DFT results

## Cd₅O₆Zn in P31m, trigonal
HSE06 results
energy of mixing from ZnO and CdO in the P63mc structure: 7.934 meV/atom